## Al-doped cubic ZnS (F-43m) with 1.56% of the Zn sites substituted (4.0×10²⁰ cm⁻³), neutral dopants in a periodic supercell, undoped r2SCAN lattice parameters, without SOC
TASK on r2SCAN geometries results
remark: the same calculation in HSE06 missed its lab check
Moss–Burstein shift from rigid-band filling of the pure host to the same electron concentration: 0.703 eV
rigid-band conductivity effective mass of the pure host at the same free-electron density: 0.399 mₑ
unscreened plasma energy of the undoped host in the rigid-band approximation at the same electron concentration: 1.17 eV

## Te-substituted GaAlAs2 (P-4m2, 6.25% of the As sublattice, dopant concentration 1.4×10²¹ cm⁻³), ordered alloy, periodic dopants in charge state q = 0, undoped lattice parameters from r2SCAN, w/o SOC
LAK on r2SCAN geometries results
remark: the same calculation in HSE06 missed its lab check
Moss–Burstein shift from rigid-band filling of the pure host to the same electron concentration: 0.372 eV
rigid-band conductivity effective mass of the pure host at the same free-electron density: 0.386 mₑ
unscreened plasma energy of the undoped host in the rigid-band approximation at the same electron concentration: 2.21 eV

## Zn-substituted γ-InSe (R3m, 3.12% Zn on the In site, 5.3×10²⁰ cm⁻³), bulk vdW solid, neutral dopant array, site coordinated by 3 Se plus 1 In in the lower half of the layer (z), undoped-host lattice parameters from r2SCAN+rVV10, site point group 3m, SOC off
TASK on r2SCAN+rVV10 geometries results
remark: the same calculation in HSE06 missed its lab check; another form is close in energy, and other methods may prefer it
optical band gap widening of the undoped host with the same number of holes in the rigid-band model: 0.607 eV
optical m* (undoped host, RBA, same hole density p): 0.579 mₑ
bare plasma energy for the same number of holes in the rigid bands of the undoped host: 1.12 eV

## InAs:Sn (F-43m, N_Sn = 5.6×10²⁰ cm⁻³, 3.12% of As sites), neutral dopants in a periodic supercell, lattice constants fixed at the undoped r2SCAN+rVV10 values, without SOC
TASK on r2SCAN geometries results
remark: the same calculation in HSE06 missed its lab check
increase in the optical gap ΔEg,opt: 0.197 eV

## Ge (Fd-3m) substitutionally doped with 1.4×10²¹ cm⁻³ Be (3.12 at.%), periodic arrangement of neutral dopant atoms, undoped bulk r2SCAN cell dimensions, without spin-orbit coupling, E_CBM evaluated at L
r²SCAN results
remark: the same calculation in HSE06 missed its lab check
optical band gap widening of the undoped host with the same number of holes in the rigid-band model: 1.310 eV
optical m* (undoped host, RBA, same hole density p): 0.359 mₑ
bare plasma energy for the same number of holes in the rigid bands of the undoped host: 3.24 eV

## Zn2SnO4 (P4122) with H on 1.56% of the O sites (7.7×10²⁰ cm⁻³), periodic array of neutral dopants, site beside 3 Zn and 1 Sn, at the undoped r2SCAN lattice, site symmetry 1, no spin-orbit coupling
r²SCAN results
remark: the same calculation in HSE06 missed its lab check
Moss–Burstein shift from rigid-band filling of the pure host to the same electron concentration: 0.963 eV
rigid-band conductivity effective mass of the pure host at the same free-electron density: 0.399 mₑ
unscreened plasma energy of the undoped host in the rigid-band approximation at the same electron concentration: 1.63 eV

## MgZnO2 (Pmc21) with F on 1.56% of the O sites (6.6×10²⁰ cm⁻³), ordered alloy, periodic array of neutral dopants, site beside 2 Mg and 2 Zn, at the undoped r2SCAN lattice, site symmetry m, no spin-orbit coupling
TASK on r2SCAN geometries results
remark: the same calculation in HSE06 missed its lab check; another form is close in energy, and other methods may prefer it
Moss–Burstein shift from rigid-band filling of the pure host to the same electron concentration: 0.695 eV
rigid-band conductivity effective mass of the pure host at the same free-electron density: 0.459 mₑ
unscreened plasma energy of the undoped host in the rigid-band approximation at the same electron concentration: 1.41 eV

## GaSb:Ge (F-43m, [Ge] = 1.1×10²¹ cm⁻³, 6.25% of the Ga sublattice), neutral dopants in a periodic supercell, lattice constants fixed at the undoped r2SCAN+rVV10 values, without SOC
TASK on r2SCAN geometries results
remark: the same calculation in HSE06 missed its lab check; the sampled k-points may miss some valleys
absorption-edge upshift ΔE (undoped host + jellium, same electron concentration n): 0.744 eV
m*e,opt of the undoped host at matched carrier density with jellium compensation: 0.202 mₑ
bare plasma energy of the jellium-doped host at the same electron density: 2.74 eV

## InSb:Mg (F-43m, N_Mg = 9.0×10²⁰ cm⁻³, 6.25% of In sites), neutral dopants in a periodic supercell, lattice constants fixed at the undoped r2SCAN+rVV10 values, without SOC
r²SCAN results
remark: the same calculation in HSE06 missed its lab check
increase in the optical gap ΔEg,opt: 0.743 eV
optical m* for p-type carriers: 0.420 mₑ
unscreened plasma frequency: 1.72 eV

## beta-Ga2O3 (C2/m) containing 3.2×10²¹ iodine atoms per cubic centimeter in place of 5.56% of its oxygen atoms, neutral-dopant supercell, site adjacent to 3 Ga atoms (1 on tetrahedral sites), cell held at the pristine r2SCAN lattice, spin-orbit coupling omitted
TASK on r2SCAN geometries results
remark: the same calculation in HSE06 missed its lab check
Moss–Burstein shift from rigid-band filling of the pure host to the same electron concentration: 1.821 eV
rigid-band conductivity effective mass of the pure host at the same free-electron density: 0.597 mₑ
unscreened plasma energy of the undoped host in the rigid-band approximation at the same electron concentration: 2.71 eV

## CdSe:Al (wurtzite, P6₃mc) with Al replacing 2.78% of the Cd atoms (4.9×10²⁰ cm⁻³), neutral dopants in a periodic supercell, lattice constants fixed at the undoped r2SCAN+rVV10 values, without SOC
LAK on r2SCAN geometries results
remark: the same calculation in HSE06 missed its lab check
Moss–Burstein shift from rigid-band filling of the pure host to the same electron concentration: 1.159 eV
rigid-band conductivity effective mass of the pure host at the same free-electron density: 0.337 mₑ
unscreened plasma energy of the undoped host in the rigid-band approximation at the same electron concentration: 1.41 eV